DD-RSH-CAM run on ZrMo₂O₈ (zirconium(IV) molybdate) in C2/m, Nb_Mo center finished: zero-phonon energy for electron capture at a centre of charge 0 = 3.40 eV, relaxation energy E_rel (electron capture, initial charge 0) = 1.64 eV, mean phonon energy Eph for capture of an electron by the 0 charge state = 74 meV, Huang–Rhys factor (lower bound) for electron capture in the 0 charge state = 22.2, classical electron capture barrier ΔEb (initial charge 0) = 0.47 eV, luminescence band maximum for radiative capture of an electron by the defect with charge 0 = 1.76 eV
r2SCAN+rVV10 with HSE06 band edges run on BiIn₂Se₄ in P4/nnc, Sb_Se center, in the growth regime where the defect forms most readily finished: formation energy ΔEf with the Fermi level at the center of the bandgap = 0.78 eV
r2SCAN run on Sr₂Cu₂CoO₂S₂ in I4/mmm, (101) surface plane, terminated by half a layer of Sr, with Cu beneath, from the bulk band edges finished: conduction band minimum below the vacuum level = 2.24 eV
HSE06 run on MgHgZn₂S₄ in I-42m, (110) surface plane, MgHgS₂-terminated, with Zn₂S₂ beneath, from the bulk band edges finished: VBM depth below vacuum = 6.60 eV
r2SCAN run on NiAs-type baria, (10-12) surface plane, Ba-terminated, with 2 O beneath finished: outward relaxation of surface Ba atoms relative to the slab center = -0.16 Å
r2SCAN+rVV10 with HSE06 band edges run on K₃BAs₂ in C2/c, V_B center finished: unpaired-spin count for q = +1 = 2, unpaired-spin count for q = 0 = 1, unpaired-spin count for q = -1 = 0.00
r2SCAN run on YCuAl in P-62m, single tin impurity atom (remark: it replaces Al) finished: heat of solution ΔH_sol at the solubility limit = 0.47 eV, volume change of the host lattice = 5.2 Å³ per solute atom
HSE06 run on Mg(NO₃)₂ (magnesium dinitrate) in Pa-3, (111) surface plane, terminated by 3 O, with N₃O₃ beneath, from the bulk band edges finished: VBM depth below vacuum = 9.48 eV
r2SCAN run on double perovskite Ba₂NiOsO₆, (100) surface plane, terminated by half a layer of Ba₂O₂, with NiOsO₄ beneath finished: scalar surface stress ½ Tr f (positive if tensile) = 2.2 N/m
r2SCAN+rVV10 with HSE06 band edges run on Ag₂SnTeS₂ in Imm2, F_Te center finished: unpaired-spin count for q = +1 = 0.00, unpaired-spin count for q = 0 = 1, unpaired-spin count for q = -1 = 0.00
HSE06 run on K2Co(HPO3)2·2H2O in C2/m, (20-1) surface, ending in K over O, from the bulk band edges finished: conduction band minimum below the vacuum level = -0.63 eV
r2SCAN run on Y₄CON₂ in I4/mmm, (001) surface plane, Y₂N₂-terminated, with Y₂CO beneath finished: WF = 2.39 eV
PBE0 run on monoclinic hafnium dioxide in P2₁/c, N_O–Ca_Hf pair (remark: the host may rearrange around N_O(+3)) finished: complex binding energy (isolated defects minus complex) for Ca_Hf′′ + N_O••• → (Ca_Hf–N_O)• = 2.30 eV
r2SCAN run on L12 YPt₃ in Pm-3m, (110) surface plane, YPt-terminated, with 2 Pt beneath and, on the other side, terminated by 2 Pt, with YPt beneath finished: avg. surface energy γs = 1.96 J m-2, average of the principal surface stresses (mean of both faces, tension positive) = 1.1 N/m
r2SCAN run on Ca₄Pt₃Au in P4/mmm, (101) surface plane, PtAu-terminated, with 2 Ca beneath and, on the other side, terminated by 2 Ca, with 2 Pt beneath finished: avg. surface energy γs = 0.99 J m-2, average of the principal surface stresses (mean of both faces, tension positive) = 1.4 N/m
HSE06 run on hexagonal lanthanum(III) oxide in P-3m1, Y_La–Ge_La pair (remark: shallow levels aren't counted) finished: upper limit of the stable charge-state range = 1 e
HSE06 run on In₃AlO₆ in R-3, V_O center, 18f site at (0.02, 0.2, 0.4) (remark: further charges may be stable) finished: (2+/0) defect level above the top of the valence band = 2.73 eV, (2+/0) defect level below the bottom of the conduction band = 0.61 eV
HSE06 run on cubic yttrium(III) oxide, Si_Y–Al_Y pair (remark: some electrons of Al_Y–Si_Y(-2) may be the host's own) finished: complex binding energy (isolated defects minus complex) for Al_Y′ + Si_Y′ → (Al_Y–Si_Y)′′ = 0.36 eV
r2SCAN run on antiperovskite Sc₃InN, In–Sc exchange defect, charge: 0 finished: formation energy of a close antisite pair = 5.57 eV
r2SCAN run on bixbyite indium sesquioxide, N_O–C_O pair (remark: C_O–N_O(+5) may not be converged) finished: (5+/3+) defect level above the top of the valence band = 0.59 eV
r2SCAN with HSE06 band edges run on Sr₃GeO₅ in P4/ncc, Al_Ge center (remark: further charges may be stable) finished: (0/−) defect level above the top of the valence band = 1.08 eV, (0/−) defect level below the bottom of the conduction band = 3.54 eV
PBE0 run on beta-gallia, Hᵢ–Zr_Ga pair finished: complex binding energy (isolated defects minus complex) for Zr_Ga• + Hᵢ• → (Zr_Ga–Hᵢ)•• = -0.42 eV
r2SCAN run on Tl4V2O7 in P-3m1, (10-11) surface, ending in 2 O over Tl finished: scalar surface stress ½ Tr f (positive if tensile) = 0.4 N/m
HSE06 run on Sn₅Se₄ in P2₁/c, (10-1) surface plane, Se-terminated, with Sn, Sn and Sn beneath, from the bulk band edges finished: conduction band minimum below the vacuum level = 4.46 eV